First-principles data

Formula; Case; Functional; Remark; Result
gaseous [BH2Me]2; -; PBE0-D3(BJ); -; "shortest B-H distance (centre to ligand) 1.197 Å; longest B-H distance (centre to ligand) 1.319 Å; B-C distance (centre to ligand) 1.573 Å; intrinsic atomic orbital charge on the central B -0.08 e; Bader charge on the central B 1.86 e; distance between the two central atoms 1.772 Å"
gaseous BH3(thf)⁻; doublet, in loosely held pieces, anion of: trihydrido(tetrahydrofuran)boron; ωB97X-D3(BJ); the ion is at best metastable; "shortest B-H distance 1.216 Å; B-O distance 4.907 Å"